Calculated properties

Crystal & Space group & experimental value & Functional & Result \\
\hline
silver zinc chloride AgZnCl3 & C2/c, #15 & - & r2SCAN+rVV10 shifted to the HSE06 gap & index of refraction for b-polarized light (589 nm) 1.87; refractive index n for 589 nm light polarised at 25° to the c axis 1.87; refractive index for 589 nm light polarised at an angle of 37° to the a-axis 1.89 \\
thallium yttrium molybdenum oxide TlYMo2O8 & P-3m1, #164 & - & r2SCAN shifted to the HSE06 gap & ordinary-ray index of refraction at a wavelength of 589 nm 1.92; c-axis refractive index at 589 nm 1.96 \\
cesium bismuth protactinium oxide Cs3BiPa2O9 & P-3m1, #164 & - & r2SCAN shifted to the HSE06 gap with spin–orbit coupling & ordinary-ray index of refraction at a wavelength of 589 nm 2.40; c-axis refractive index at 589 nm 2.38 \\
barium calcium vanadium oxide BaCaV2O7 & Pnma, #62 & - & r2SCAN shifted to the HSE06 gap & index of refraction for a-polarized light (589 nm) 1.98; index of refraction for b-polarized light (589 nm) 1.97; c-axis refractive index at 589 nm 1.98 \\
C10H12Cl2CuN4O2 & P-1, #2 & - & r2SCAN+rVV10 shifted to the HSE06 gap & refractive index for 589 nm light polarised at an angle of 18° to the a-axis 1.63; RI at 589 nm (vibration direction 41° from b) 1.85; refractive index n for 589 nm light polarised at 42° to the c axis 1.93 \\
magnesium bichromate & P2_1, #4 & - & r2SCAN shifted to the HSE06 gap & refractive index (589 nm, nearly ⊥ bc plane) 2.12; refractive index n for 589 nm light polarised at 6° to the c axis 2.13; index of refraction for b-polarized light (589 nm) 2.17 \\
manganese indium zirconium sulfide MnIn2Zr2S6 & C2/m, #12 & - & r2SCAN shifted to the HSE06 gap & index of refraction for b-polarized light (589 nm) 3.68; refractive index for 589 nm light polarised at an angle of 7° to the a-axis 3.76; n(589 nm) nearly ⊥ ab 4.26 \\
sodium platinum oxide Na2PtO3 & Fddd, #70 & - & r2SCAN shifted to the HSE06 gap & index of refraction for a-polarized light (589 nm) 2.20; index of refraction for b-polarized light (589 nm) 2.29; c-axis refractive index at 589 nm 2.36 \\
cesium yttrium manganese chloride CsYMnCl6 & P312, #149 & - & r2SCAN+U+rVV10 shifted to the HSE06 gap & ordinary-ray index of refraction at a wavelength of 589 nm 1.67; c-axis refractive index at 589 nm 1.66 \\
Y4AlSiO8N & P2_1/c, #14 & - & r2SCAN shifted to the HSE06 gap & refractive index for 589 nm light polarised at an angle of 34° to the a-axis 1.86; index of refraction for b-polarized light (589 nm) 1.88; refractive index n for 589 nm light polarised at 53° to the c axis 1.89 \\
CoPSe & Pca21 & - & r2SCAN shifted to the HSE06 gap & index of refraction for a-polarized light (589 nm) 5.09; index of refraction for b-polarized light (589 nm) 5.26; c-axis refractive index at 589 nm 4.99 \\
potassium sodium gallium antimonide K2NaGaSb2 & Ibam, #72 & - & r2SCAN+rVV10 shifted to the HSE06 gap & index of refraction for a-polarized light (589 nm) 3.41; index of refraction for b-polarized light (589 nm) 3.26; c-axis refractive index at 589 nm 3.78 \\
francium rubidium oxide FrRbO2 & C2/c, #15 & - & r2SCAN+rVV10 shifted to the HSE06 gap & refractive index for 589 nm light polarised at an angle of 23° to the a-axis 1.72; refractive index n for 589 nm light polarised at 31° to the c axis 1.77; index of refraction for b-polarized light (589 nm) 1.84 \\
LaSi2P6 & Cmc2_1, #36 & - & r2SCAN shifted to the HSE06 gap & index of refraction for a-polarized light (589 nm) 3.75; index of refraction for b-polarized light (589 nm) 3.97; c-axis refractive index at 589 nm 3.78 \\
rubidium thallium zinc bromide RbTlZnBr4 & P2_1/m, #11 & - & r2SCAN shifted to the HSE06 gap with spin–orbit coupling & index of refraction for b-polarized light (589 nm) 1.93; refractive index (589 nm, nearly ⊥ bc plane) 1.94; refractive index n for 589 nm light polarised at 8° to the c axis 1.99 \\
Rb2MnP4O12 & P21/c & - & r2SCAN+U shifted to the HSE06 gap & n(589 nm) nearly ⊥ ab 1.56; refractive index for 589 nm light polarised at an angle of 9° to the a-axis 1.57; index of refraction for b-polarized light (589 nm) 1.58 \\
sodium chromium bromide Na5CrBr8 & Cmmm, #65 & - & r2SCAN+U+rVV10 shifted to the HSE06 gap & index of refraction for a-polarized light (589 nm) 1.82; index of refraction for b-polarized light (589 nm) 1.82; c-axis refractive index at 589 nm 1.83 \\
gallium tin fluoride GaSnF4 & C2/m, #12 & - & r2SCAN shifted to the HSE06 gap & refractive index for 589 nm light polarised at an angle of 6° to the a-axis 1.77; index of refraction for b-polarized light (589 nm) 1.79; n(589 nm) nearly ⊥ ab 1.84 \\
NaAg2AsCl6 & R3, #146 & - & r2SCAN+rVV10 shifted to the HSE06 gap & ordinary-ray index of refraction at a wavelength of 589 nm 2.13; c-axis refractive index at 589 nm 2.07 \\
calcium zirconium trioxide & Cmcm, #63 & CaZrO3 (orthorhombic perovskite, Pnma): refractive index = 2.05 (at 589 nm, least principal value) & r2SCAN shifted to the HSE06 gap & index of refraction for a-polarized light (589 nm) 2.02; index of refraction for b-polarized light (589 nm) 2.03; c-axis refractive index at 589 nm 2.01 \\
C8H10BaN4O8 & P-1, #2 & - & r2SCAN+rVV10 shifted to the HSE06 gap & refractive index for 589 nm light polarised at an angle of 27° to the a-axis 1.51; RI at 589 nm (vibration direction 29° from b) 1.83; refractive index n for 589 nm light polarised at 53° to the c axis 1.98 \\
rubidium uranium molybdenum oxide Rb6UMo4O18 & C2/c, #15 & - & r2SCAN shifted to the HSE06 gap & index of refraction for b-polarized light (589 nm) 1.78; n(589 nm) nearly ⊥ ab 1.80; refractive index for 589 nm light polarised at an angle of 3° to the a-axis 1.80 \\
Ba3SiAs4 & Pnma, #62 & - & r2SCAN+rVV10 shifted to the HSE06 gap & index of refraction for a-polarized light (589 nm) 4.81; index of refraction for b-polarized light (589 nm) 3.95; c-axis refractive index at 589 nm 3.91 \\
strontium silver scandium telluride SrAgScTe3 & Pnma, #62 & - & r2SCAN+rVV10 shifted to the HSE06 gap & index of refraction for a-polarized light (589 nm) 3.49; index of refraction for b-polarized light (589 nm) 3.51; c-axis refractive index at 589 nm 3.74 \\
C13H11AgClN3 & P-1, #2 & - & r2SCAN+rVV10 shifted to the HSE06 gap & RI at 589 nm (vibration direction 49° from b) 1.67; refractive index n for 589 nm light polarised at 33° to the c axis 2.02; refractive index for 589 nm light polarised at an angle of 38° to the a-axis 2.19 \\
AuN2Te & P-1, #2 & - & r2SCAN shifted to the HSE06 gap with spin–orbit coupling & refractive index n for 589 nm light polarised at 30° to the c axis 2.27; refractive index for 589 nm light polarised at an angle of 17° to the a-axis 3.36; RI at 589 nm (vibration direction 32° from b) 3.01 \\
CaSbO2Br & P2_1/m, #11 & - & r2SCAN shifted to the HSE06 gap & refractive index for 589 nm light polarised at an angle of 28° to the a-axis 1.96; index of refraction for b-polarized light (589 nm) 2.06; refractive index n for 589 nm light polarised at 14° to the c axis 2.07 \\
strontium nitride hydride & R-3m, #166 & - & r2SCAN shifted to the HSE06 gap & ordinary-ray index of refraction at a wavelength of 589 nm 2.35; c-axis refractive index at 589 nm 2.44 \\
barium yttrium indium sulfide Ba3YInS6 & R-3c, #167 & - & r2SCAN+rVV10 shifted to the HSE06 gap & ordinary-ray index of refraction at a wavelength of 589 nm 2.40; c-axis refractive index at 589 nm 2.51 \\
CsNb6I11 & P6322 & - & r2SCAN+rVV10 shifted to the HSE06 gap & ordinary-ray index of refraction at a wavelength of 589 nm 2.58; c-axis refractive index at 589 nm 2.73 \\
potassium monoferrite & Pbca, #61 & - & r2SCAN+U shifted to the HSE06 gap & index of refraction for a-polarized light (589 nm) 1.88; index of refraction for b-polarized light (589 nm) 1.88; c-axis refractive index at 589 nm 1.89 \\
Ba4N2HCl & R-3m & - & r2SCAN+rVV10 shifted to the HSE06 gap & ordinary-ray index of refraction at a wavelength of 589 nm 2.53; c-axis refractive index at 589 nm 2.55 \\